Simulation summary

the study of doping limits (r2SCAN, against HSE06's band edges) run on beta-NaFeO2-type lithium gallium disulfide finished: n-type doping limit below the conduction-band bottom = 0.81 eV, p-type doping limit above the valence-band top = 0.70 eV
the study of doping limits (r2SCAN, against HSE06's band edges) run on Ag2GeTe4Zn (No. 82) finished: n-type doping limit below the conduction-band bottom = 0.21 eV, p-type doping limit above the valence-band top = -0.13 eV, lower doping limit = -0.13 eV
the study of doping limits (r2SCAN, against HSE06's band edges) run on As4BeSi2Zn (No. 82) finished: n-type doping limit below the conduction-band bottom = 0.39 eV, p-type doping limit above the valence-band top = -0.22 eV
the study of doping limits (r2SCAN, against HSE06's band edges) run on ordered Hg0.2Cd0.8S (No. 160) finished: n-type doping limit below the conduction-band bottom = -0.485 eV, p-type doping limit above the valence-band top = 0.22 eV
the study of doping limits (r2SCAN+rVV10, against HSE06's band edges) run on Cu2In2S5Zn (No. 8) finished: n-type doping limit below the conduction-band bottom = 0.30 eV, p-type doping limit above the valence-band top = 0.09 eV, lower doping limit = 0.09 eV
the study of doping limits (r2SCAN, against HSE06's band edges) run on NaNdO2 (No. 141) finished: n-type doping limit below the conduction-band bottom = 0.53 eV, p-type doping limit above the valence-band top = 0.82 eV
the study of doping limits (r2SCAN, against HSE06's band edges) run on PtIn6Ga2O8 (Fm-3m) finished: n-type doping limit below the conduction-band bottom = -0.40 eV, p-type doping limit above the valence-band top = 0.04 eV, lower doping limit = -0.40 eV
the study of doping limits (r2SCAN+rVV10, against HSE06's band edges) run on BaZn(CN2)2 (Pbca) finished: n-type doping limit below the conduction-band bottom = 1.44 eV, p-type doping limit above the valence-band top = 1.02 eV
the study of doping limits (r2SCAN+rVV10, against HSE06's band edges) run on bismuth sulphide (No. 62) finished: n-type doping limit below the conduction-band bottom = 0.06 eV, p-type doping limit above the valence-band top = 0.53 eV, higher doping limit = 0.53 eV
the study of doping limits (r2SCAN+rVV10, against HSE06's band edges) run on ordered Mg0.4Cd0.2Zn0.4Se (No. 44) finished: n-type doping limit below the conduction-band bottom = -0.20 eV, p-type doping limit above the valence-band top = -0.12 eV, higher doping limit = -0.12 eV
the study of doping limits (r2SCAN, against HSE06's band edges) run on LBGO stillwellite (No. 144) finished: n-type doping limit below the conduction-band bottom = 1.91 eV, p-type doping limit above the valence-band top = 1.38 eV
the study of doping limits (r2SCAN, against HSE06's band edges) run on K2MgS2 (No. 72) finished: n-type doping limit below the conduction-band bottom = -0.05 eV, p-type doping limit above the valence-band top = 0.21 eV
the study of doping limits (r2SCAN, against HSE06's band edges) run on Sb2Zn (No. 96) finished: n-type doping limit below the conduction-band bottom = -0.12 eV, p-type doping limit above the valence-band top = -0.19 eV
the study of doping limits (r2SCAN+rVV10, against HSE06's band edges) run on Be3Te4Zn (No. 215) finished: n-type doping limit below the conduction-band bottom = 0.812 eV, p-type doping limit above the valence-band top = -0.82 eV
the study of doping limits (r2SCAN+rVV10, against HSE06's band edges) run on Pm2MgSe4 (Fd-3m) finished: n-type doping limit below the conduction-band bottom = -0.85 eV, p-type doping limit above the valence-band top = 0.61 eV
the study of doping limits (r2SCAN+rVV10, against HSE06's band edges) run on orthorhombic distrontium silicide finished: n-type doping limit below the conduction-band bottom = -0.752 eV, p-type doping limit above the valence-band top = -0.08 eV
the study of doping limits (r2SCAN, against HSE06's band edges) run on CdCu2GeSSe3 (No. 8) finished: n-type doping limit below the conduction-band bottom = 0.27 eV, p-type doping limit above the valence-band top = 0.09 eV, higher doping limit = 0.27 eV
the study of doping limits (r2SCAN, against HSE06's band edges) run on mercuric molybdate (No. 15) finished: n-type doping limit below the conduction-band bottom = 0.64 eV, p-type doping limit above the valence-band top = 0.95 eV
the study of doping limits (r2SCAN+rVV10, against HSE06's band edges) run on HgCd2Se3 (Cc) finished: n-type doping limit below the conduction-band bottom = -0.62 eV, p-type doping limit above the valence-band top = -0.06 eV, higher doping limit = -0.06 eV
the study of doping limits (r2SCAN+rVV10, against HSE06's band edges) run on ZnAlSiSb3 (Cm) finished: n-type doping limit below the conduction-band bottom = 0.43 eV, p-type doping limit above the valence-band top = -0.29 eV
the study of doping limits (r2SCAN, against HSE06's band edges) run on CuGaTe3Zn (No. 8) finished: n-type doping limit below the conduction-band bottom = 0.52 eV, p-type doping limit above the valence-band top = -0.14 eV
the study of doping limits (r2SCAN, against HSE06's band edges) run on samarium monoaluminate (No. 62) finished: n-type doping limit below the conduction-band bottom = 0.74 eV, p-type doping limit above the valence-band top = 0.90 eV
the study of doping limits (r2SCAN, against HSE06's band edges) run on LaO6SbSn (No. 149) finished: n-type doping limit below the conduction-band bottom = 0.79 eV, p-type doping limit above the valence-band top = 2.92 eV
the study of doping limits (r2SCAN, against HSE06's band edges) run on As4Re (No. 2) finished: n-type doping limit below the conduction-band bottom = -0.06 eV, p-type doping limit above the valence-band top = -3.14 eV
the study of doping limits (r2SCAN+rVV10, against HSE06's band edges) run on ordered Hg0.25Cd0.75Se (No. 215) finished: n-type doping limit below the conduction-band bottom = -0.57 eV, p-type doping limit above the valence-band top = -0.10 eV
the study of doping limits (r2SCAN, against HSE06's band edges) run on Al4BaO7 (No. 62) finished: n-type doping limit below the conduction-band bottom = -0.05 eV
the study of doping limits (r2SCAN, against HSE06's band edges) run on Cd4S6Si (No. 9) finished: n-type doping limit below the conduction-band bottom = -0.30 eV, p-type doping limit above the valence-band top = 0.70 eV
the study of doping limits (r2SCAN, against HSE06's band edges) run on copper(I) tetrathiophosphate (No. 31) finished: n-type doping limit below the conduction-band bottom = 1.07 eV, p-type doping limit above the valence-band top = -1.14 eV, higher doping limit = 1.07 eV
the study of doping limits (r2SCAN, against HSE06's band edges) run on Ba2SiTe4 (No. 11) finished: n-type doping limit below the conduction-band bottom = 0.73 eV
the study of doping limits (r2SCAN, against HSE06's band edges) run on CaGe4O12Tm2 (No. 67) finished: n-type doping limit below the conduction-band bottom = 1.59 eV, p-type doping limit above the valence-band top = 2.03 eV
the study of doping limits (r2SCAN+rVV10, against HSE06's band edges) run on Cu2GeMgTe4 (No. 121) finished: n-type doping limit below the conduction-band bottom = 0.48 eV, p-type doping limit above the valence-band top = -0.07 eV
the study of doping limits (r2SCAN+rVV10, against HSE06's band edges) run on BiBrO3Ti (No. 12) finished: n-type doping limit below the conduction-band bottom = 0.48 eV, p-type doping limit above the valence-band top = 0.80 eV